Calculated properties

Task: estimate the r2SCAN-D4//ωB97X-D3(BJ) result for the gas-phase ion-pair formation e⁻ + MeC≡CMe → CH3CC⁻ + CH3⁺ + e⁻ (parent molecule: 2-butyne) (remark: not checked against measurements).
Answer: thermochemical threshold energy at 0 K 12.67 eV

Q: What does r2SCAN-D4//ωB97X-D3(BJ) give for the gas-phase ion-pair formation e⁻ + ZnClBr → ZnBr⁺ + Cl⁻ + e⁻ (remark: not checked against measurements)?
A: The thermochemical threshold energy at 0 K is 9.64 eV.

Task: estimate the r2SCAN-D4//PBE0-D3(BJ) result for the gas-phase reaction SiF2I2 → SiF2I + I.
Answer: reaction enthalpy at 298 K 294.4 kJ/mol

Task: estimate the PBEsol on r2SCAN geometries result for an added K atom in a-Zr2Al2O7 (charge state +1, E_F at midgap, averaged over the lowest-energy site of each cell) (remark: not checked against measurements; a learned potential made the glass).
Answer: solution energy (against bulk K) -0.73 eV and solution energy (against a free K atom) -1.66 eV

Q: What does rev-vdW-DF2 give for the reaction Ru(EtCp)(dmpd)* → Ru(dmpd)* + (EtCp)* on Ru(0001) (dmpd: 2,4-dimethylpentadienyl) (remark: this method missed its lab check; an adsorbed state has a lower form, perhaps behind a barrier; a lower path, on which other bonds change too, may exist; DFT didn't follow the whole path; the saddle is mainly another motion than the bond's breaking)?
A: The activation barrier from the adsorbed reactant is 0.92 eV.

Task: estimate the LAK + Boltzmann transport with a constant mean free path result for lanthanum aluminum germanide (I4_1md, No. 109) (at the r2SCAN equilibrium geometry) (remark: not checked against measurements).
Answer: transverse orbital magnetoresistance Δρ/ρ (averaged over three axes, with field times mean free path at 100 T nm) 12 %, transverse orbital magnetoresistance Δρ/ρ (averaged over three axes, with field times mean free path at 1000 T nm) 320 %, longitudinal orbital magnetoresistance Δρ/ρ (averaged over three axes, with field times mean free path at 100 T nm) 2.7 % and longitudinal orbital magnetoresistance Δρ/ρ (averaged over three axes, with field times mean free path at 1000 T nm) 24 %

Q: What does hybrid DFT (HSE06) give for a F–vacancy defect pair (F_O–V_Al) in α-alumina (charge 0, spin 1, about C1 symmetry, nucleus: Al with 6 O at 1.85 to 1.99 Å, 1.86 Å from the atom with the most spin) (remark: the isotropic part lacks core polarization)?
A: The isotropic ²⁷Al hyperfine coupling a is -9.95 MHz and the axial ²⁷Al hyperfine coupling b (A∥ = a + 2b) is 0.70 MHz.

Task: estimate the ωB97M-V//ωB97X-D3(BJ) result for the electron-induced loss of a singly charged hydrogen cation from gas-phase MnH(CO) leaving neutral Mn(CO) and 2 free electrons (remark: not checked against measurements; a ligand is only loosely held, with no true bond).
Answer: thermochemical threshold energy at 0 K 15.59 eV

Q: What does transition-state theory on rev-vdW-DF2//r2SCAN+rVV10 give for the reaction O-H* + Ru(EtCp)2 → O-Ru(EtCp)* + EtCpH (Ru(EtCp)2 = bis(ethylcyclopentadienyl)ruthenium) at a full inhibitor layer of aniline (bound by aniline + OH* → C6H6N* + H2O; 3.6 per nm²), less one molecule per cell, on OH-covered wurtzite CoO(0001) (5.7 bridging OH/nm²) as a model for the native oxide on Co (at a gas pressure of 10 Pa, in a 1.40 nm² simulation cell) (remark: not checked against measurements; the reference layer relaxed to a lower form; this method nearly closes the oxide's gap; with estimated vibrations)?
A: The log10 of the rate constant of the reaction from the adsorbed state in s⁻¹ (250 °C) is -17.1.

Q: What does DD-PBE0 on HSE06 geometries give for an Al–Zn defect pair (Al_Ga–Zn_Ga) in IGZO (P2/m, No. 10) (Ga and Zn ordered in rows, charge 0, spin 1/2, about Cs symmetry, nucleus: In with 6 O at 2.15 to 2.27 Å, 3.12 Å from the atom with the most spin)?
A: The quadrupole coupling eQVzz/h of ¹¹⁵In is 197 MHz and the net spin on the atom (in its Voronoi cell) is -0.003 electrons.

Task: estimate the r2SCAN+rVV10 result for a wurtzite-phase Al0.67Sc0.33N(0001) layer between two tungsten (110) contacts held at the same potential (8 cation planes thick, ordered alloy with zigzag chains of the rarer cation, bcc W strained to fit the film, abrupt single-domain model, at the interface that the polarization points toward) (remark: not checked against measurements).
Answer: distance from the film's outermost cations to the electrode's first plane 2.61 Å, buckling of the electrode's first plane 0.36 Å, Bader charge of the nearer half of the electrode -3.75 e/nm², mean Bader charge of the film's outermost N -2.21 e and greatest height of the film's N beyond its outermost cations -0.33 Å

Q: What does ωB97M(2) with measured sublimation enthalpies give for the reaction Mo(N(CH3)2)4(g) + 8/3 SiH4(g) → Mo(s) + 8/3 SiH3N(CH3)2(g) + 2/3 N2(g) + 8/3 CH4(g) (remark: the same calculation in ωB97M-V missed its lab check)?
A: The reaction enthalpy at 298 K is -4.71 eV.

Q: What does r2SCAN+rVV10 give for Al_Zr at the 180° domain wall on (010) in polar orthorhombic ZrO2 (space group Pca2_1) (locally Pbca wall with tetragonal-mode reversal but no polar-layer shift, one q = -1 defect per 54 Å² of wall, located at (0, 0, 0) in the non-polar parent cell) (remark: not checked against measurements; uncorrected for its images' field, which can attract the wall)?
A: The binding energy to the wall (positive if they attract) is 0.012 eV and the size of its energy difference between the two domains is 0.004 eV.

Q: What does DFT (r2SCAN) give for wurtzite Al0.75Sc0.25N with Si on 6.25% of the cation sites and compensating vacancies on 2.08% of the cation sites ((0001) film at +2% biaxial strain, one quasi-random Al32Sc12Si3N48 cell) (remark: not checked against measurements)?
A: The static permittivity perpendicular to c (at fixed strain) is 9.64 and the static permittivity along c (at fixed strain) is 13.41.

Task: estimate the B2GP-PLYP-D3(BJ)//ωB97X-D3(BJ) result for the gas-phase dissociative electron attachment e⁻ + LaCl2(OiPr) → LaCl(OiPr)⁻ + Cl (remark: not checked against measurements).
Answer: thermochemical threshold energy at 0 K 4.32 eV

Task: estimate the LDA on r2SCAN geometries result for slip by 1/6[11-2] on the (111) plane in rhodium (Fm-3m, No. 225) (twinning slip on the layer neighbouring an intrinsic stacking fault) (remark: not checked against measurements).
Answer: unstable stacking fault energy (relaxed only along the normal, relative to the perfect crystal) 701 mJ/m² and fault energy after the whole slip (relaxed only along the normal, relative to the perfect crystal) 223 mJ/m²

Q: What does TASK on r2SCAN geometries give for Al-substituted R3m InGaZnO4 (Zn-site fraction 6.25%, dopant density 7.7×10²⁰ cm⁻³) (Ga/Zn layer-ordered crystal, periodic neutral dopants, pristine r2SCAN cell, no SOC) (remark: not checked against measurements)?
A: The Fermi level above the conduction band edge (undoped host with as many electrons in jellium) is 0.925 eV.

Q: What does r2SCAN with semicore states give for an O atom (bonded to 3 Zn at 1.82 to 1.92 Å) in amorphous 2:2:1 indium-gallium-zinc oxide (non-defective cell, melt-quench realization 8) (remark: such values missed their lab check; a learned potential made the glass)?
A: The quadrupole coupling C_Q of ¹⁷O is 5.10 MHz.

Q: What does rev-vdW-DF2//r2SCAN+rVV10 give for the reaction GeH4(g) + Cl* → GeH3* + HCl(g) (exchange with a surface group; the two bonds swap partners) at a surface Ge atom on Ge(110) surface with Cl termination (1.36 nm² simulation cell) (remark: not checked against measurements; includes a rearrangement after desorption; includes the strain of a crowded layer)?
A: The overall barrier (largest rise from any state to a later one, desorption included) is 2.25 eV.

Task: estimate the PBEsol on r2SCAN geometries result for H on O's site (1.8 Å into the monoclinic HfO2(010) from the electrode's outer plane; nearest its centre are H at 0.0 Å, Ti at 1.9 Å and Hf at 1.9 Å) in a stack of monoclinic HfO2(010) between TiN(001) electrodes (remark: atoms' shifts narrowly missed their lab check; one small model of the interface; the stack has a lower, rebuilt form).
Answer: initial-state Ti 2p binding-energy shift caused by the defect (one atom 3.2 Å from the defect's centre) -0.07 eV, initial-state Ti 2p binding-energy shift caused by the defect (one atom 3.4 Å from the defect's centre) -0.14 eV and initial-state O 1s binding-energy shift caused by the defect (one atom 3.4 Å from the defect's centre) 0.09 eV

Task: estimate the RPBE//rev-vdW-DF2 result for the reaction WOCl4(g) → W(s) + 2 Cl2(g) + 1/2 O2(g) (remark: this method missed its lab check, putting depositions too far uphill).
Answer: electronic reaction energy 7.20 eV, reaction free energy with each gas at 1 bar (200 °C) 6.21 eV, reaction free energy with each gas at 1 bar (300 °C) 6.02 eV and reaction free energy with each gas at 1 bar (400 °C) 5.83 eV

Task: estimate the rev-vdW-DF2//r2SCAN+rVV10 result for the reaction Cl* + H* → HCl(g) (recombinative desorption) at two neighbouring top atoms (Si-Cl and Ge-H) on Si(111) surface with all other surface sites capped by H (1.15 nm² simulation cell) (remark: not checked against measurements; a state with two lone dangling bonds may have a lower, spin-polarized form).
Answer: reaction energy (to the separated products) 2.86 eV, reaction energy (to the adsorbed products, before desorption) 2.36 eV and desorption energy of the gaseous product 0.50 eV

Task: estimate the B2GP-PLYP-D3(BJ)//ωB97X-D3(BJ) result for gaseous ScCp2 (name: bis(cyclopentadienyl)scandium) (remark: not checked against measurements).
Answer: vertical ionization energy 5.09 eV and adiabatic ionization energy 5.04 eV

Q: What does DFT (r2SCAN) give for Al on Hf's site in a stack of orthorhombic Hf0.5Zr0.5O2 between TiN(111) electrodes with 5.6 more O per nm² (3.1 Å from the electrode's outer plane at interface 1, in the orthorhombic Hf0.5Zr0.5O2, at a site bonded to 7 O, 6.3×10¹³ per cm²) (remark: one site in one model; the oxide holds a little charge at the Fermi level; only its sign was checked against measurements)?
A: The shift of the electron barrier (positive if the effective work function rises) is 0.14 eV.